Simulation summary

Compound & Symmetry & System & Functional & Remark & Result & experiment \\
\hline
orthorhombic barium tin oxide & Imma & substitutional sodium impurity at the barium site, substituted fraction x = 1/6 & HSE06 & - & computed largest energy gap near the Fermi level 2.700 eV; computed E$_{gap}$ (HOMO-LUMO) 0.000 eV & undoped BaSnO3 (perovskite, Pm-3m): band gap = 3.0 eV (approximate) \\
tetragonal zinc diarsenide & P4$_{3}$2$_{1}$2 & substitutional indium impurity at the zinc site, substituted fraction x = 1/16 & HSE06 & doubtful: the cell isn't fully relaxed & computed largest energy gap near the Fermi level 1.509 eV; computed E$_{gap}$ (HOMO-LUMO) 0.000 eV & undoped ZnAs2 (P21/c): band gap = 0.92 eV \\
tetragonal AgCu$_{2}$BiF$_{8}$ & I$\bar{4}$ & neutral vacant copper site (site 1 of 2), cell size N$_{atoms}$ = 24 & HSE06 & doubtful & computed largest energy gap near the Fermi level 2.409 eV & - \\
CsCuSe4 & P212121 & neutral Se vacancy (next to 2 Cu and 1 Se), 48-atom cell & HSEsol & - & computed largest energy gap near the Fermi level 1.626 eV; computed E$_{gap}$ (HOMO-LUMO) 1.626 eV & - \\